Simulation summary

| Crystal | System | Theory | Remark | Result |
|---|---|---|---|---|
| (111)-oriented polar orthorhombic ZrO$_{2}$ (space group Pca2_1) between short-circuited (0001)-oriented ruthenium electrodes | 10-cation-layer monodomain film, sharp interfaces, hcp Ru electrodes strained to the film lattice, P referenced to cubic fluorite | PBEsol with a finer k-mesh on r2SCAN+rVV10 geometries | the same calculation in r2SCAN+rVV10 missed its lab check; includes any change in the interface's bonding | change in the interfacial barrier E$_{C}$ − E$_{F}$ on ferroelectric switching (P away from minus toward the electrode) -0.22 eV |
| shorted capacitor of wurtzite Al0.67Sc0.33N (0001) on Mo(110) and under Ru(0001) | 8 cation planes thick, ordered alloy with zigzag chains of the rarer cation, bcc Mo and hcp Ru strained to fit the film, abrupt single-domain model, at the bottom electrode | LDA on r2SCAN+rVV10 geometries | the same calculation in r2SCAN+rVV10 missed its lab check; includes any change in the interface's bonding | change in the interfacial barrier E$_{C}$ − E$_{F}$ on ferroelectric switching (P away from minus toward the electrode) -0.24 eV |
| (001)-oriented polar orthorhombic Hf$_{0.5}$Zr$_{0.5}$O$_{2}$ (space group Pca2_1) between short-circuited (110)-oriented nickel electrodes | 8 cation planes in the ordered alloy film, lattice mismatch taken up by straining the fcc nickel, sharp-interface monodomain model, polarization relative to the cubic fluorite parent | PBEsol on r2SCAN+rVV10 geometries | the same calculation in r2SCAN+rVV10 missed its lab check; includes any change in the interface's bonding | change in the interfacial barrier E$_{C}$ − E$_{F}$ on ferroelectric switching (P away from minus toward the electrode) -0.88 eV |
| (001)-oriented polar orthorhombic Hf$_{0.5}$Zr$_{0.5}$O$_{2}$ (space group Pca2_1) between short-circuited (110)-oriented tungsten electrodes | 8 cation planes thick, ordered alloy, bcc W strained to fit the film, abrupt single-domain model, polarization counted from cubic fluorite, with Ti in place of the metal of the electrode's first plane at its top interface, at the bottom electrode | PBEsol with a finer k-mesh on r2SCAN+rVV10 geometries | the same calculation in r2SCAN+rVV10 missed its lab check; a band edge is near the Fermi level in r2SCAN+rVV10, so carriers may spill into the film; electrons in the film probably pin an interface's barrier; includes any change in the interface's bonding | change in the interfacial barrier E$_{C}$ − E$_{F}$ on ferroelectric switching (P away from minus toward the electrode) -0.61 eV |
| (001)-oriented polar orthorhombic ZrO$_{2}$ (space group Pca2_1) between short-circuited (110)-oriented tungsten electrodes | 10 cation layers thick, bcc W strained to match the film, single domain with abrupt interfaces, polarization relative to cubic fluorite | r2SCAN+rVV10 | this method missed its lab check; includes any change in the interface's bonding | change in the interfacial barrier E$_{C}$ − E$_{F}$ on ferroelectric switching (P away from minus toward the electrode) -0.29 eV; effective screening length λ -0.023 angstrom |
| ferroelectric orthorhombic (Pca2_1) Hf$_{0.5}$Zr$_{0.5}$O$_{2}$(001) sandwiched between short-circuited Si-terminated CoSi$_{2}$(001) electrodes | 8 cation planes thick, ordered alloy, fluorite-type CoSi2 strained to fit the film, abrupt single-domain model, polarization counted from cubic fluorite, with 1/2 O removed for each outermost cation at its top interface, at the bottom electrode | r2SCAN+rVV10 | this method missed its lab check; the electrode is strained by up to 5.1%; includes any change in the interface's bonding | change in the interfacial barrier E$_{C}$ − E$_{F}$ on ferroelectric switching (P away from minus toward the electrode) -0.09 eV; effective screening length λ -0.008 angstrom |
| a shorted capacitor of tetragonal (P4mm) PbTiO3 (001) between O-ended IrO2(110) electrodes | 11 cation planes thick, ending in TiO2, rutile IrO2 strained to fit the film, abrupt single-domain model | r2SCAN+rVV10 | this method missed its lab check; an electrode reconstructed; a band edge is near the Fermi level in r2SCAN+rVV10, so carriers may spill into the film; includes any change in the interface's bonding | change in the interfacial barrier E$_{C}$ − E$_{F}$ on ferroelectric switching (P away from minus toward the electrode) 0.46 eV; effective screening length λ 0.026 angstrom |
| a shorted capacitor of polar (Pca21) Hf0.5Zr0.5O2 (111) between Ru(0001) electrodes | 6 cation planes thick, ordered alloy, hcp Ru strained to fit the film, abrupt single-domain model, polarization counted from cubic fluorite, with Ta in place of the metal of the electrode's first plane at its top interface, at the bottom electrode | TASK on r2SCAN+rVV10 geometries | the same calculation in r2SCAN+rVV10 missed its lab check; an electrode reconstructed; includes any change in the interface's bonding | change in the interfacial barrier E$_{C}$ − E$_{F}$ on ferroelectric switching (P away from minus toward the electrode) -0.30 eV |
| Mo(110)/wz-Al$_{0.67}$Sc$_{0.33}$N(0001)/Mo(110) heterostructure under short-circuit conditions | 8 cation planes thick, ordered alloy with zigzag chains of the rarer cation, bcc Mo strained to fit the film, abrupt single-domain model, with Hf in place of all the outermost cations at its top interface, at the top electrode | PBEsol on r2SCAN+rVV10 geometries | the same calculation in r2SCAN+rVV10 missed its lab check; includes any change in the interface's bonding | change in the interfacial barrier E$_{C}$ − E$_{F}$ on ferroelectric switching (P away from minus toward the electrode) -0.02 eV |
| (001)-oriented polar orthorhombic ZrO$_{2}$ (space group Pca2_1) between short-circuited (110)-oriented molybdenum electrodes | 8 cation planes thick, bcc Mo strained to fit the film, abrupt single-domain model, polarization counted from cubic fluorite, with 1/2 N added for each outermost cation at its top interface, at the bottom electrode | LDA on r2SCAN+rVV10 geometries | the same calculation in r2SCAN+rVV10 missed its lab check; includes any change in the interface's bonding | change in the interfacial barrier E$_{C}$ − E$_{F}$ on ferroelectric switching (P away from minus toward the electrode) -0.07 eV |
| short-circuited Ir/o-Hf$_{0.5}$Zr$_{0.5}$O$_{2}$/Ir heterostructure (polar Pca2_1 phase, all layers (111)-oriented) | 10 cation planes in the ordered alloy film, lattice mismatch taken up by straining the fcc iridium, sharp-interface monodomain model, polarization relative to the cubic fluorite parent | TASK on r2SCAN+rVV10 geometries | the same calculation in r2SCAN+rVV10 missed its lab check; includes any change in the interface's bonding | change in the interfacial barrier E$_{C}$ − E$_{F}$ on ferroelectric switching (P away from minus toward the electrode) -0.15 eV |
| MFM capacitor at V = 0 (film: Pca21 Hf$_{0.5}$Zr$_{0.5}$O$_{2}$ (001), both electrodes: RuO$_{2}$ (100) with O termination) | 8 cation planes thick, ordered alloy, rutile RuO2 strained to fit the film, abrupt single-domain model, polarization counted from cubic fluorite, with 1 O removed for each outermost cation at its top interface, at the top electrode | LDA on r2SCAN+rVV10 geometries | the same calculation in r2SCAN+rVV10 missed its lab check; an electrode reconstructed; sensitive to spin; includes any change in the interface's bonding | change in the interfacial barrier E$_{C}$ − E$_{F}$ on ferroelectric switching (P away from minus toward the electrode) -0.14 eV |